r²SCAN gives NaPdSb in F-43m a total magnetic moment per atom of 0.00 μ_B/atom. r2SCAN+rVV10 gives K2TeO3 in P-3 a total magnetic moment per atom of 0.00 μ_B/atom. r2SCAN+rVV10 predicts that Pd3H4 in #166 has a total magnetic moment per atom of 0.00 μ_B/atom. r²SCAN gives TaBiSr2O6 in #36 a total magnetic moment per atom of 0.00 μ_B/atom. r²SCAN predicts that Rh30Sc6Ge19 in #174 has a total magnetic moment per atom of 0.00 μ_B/atom. r²SCAN gives Ni2La2I in #187 a total magnetic moment per atom of 0.00 μ_B/atom. r²SCAN predicts that RhLaSi in #198 has a total magnetic moment per atom of 0.00 μ_B/atom. vdW-DF-cx predicts that Bi4ThTe in #129 has a total magnetic moment per atom of 0.00 μ_B/atom.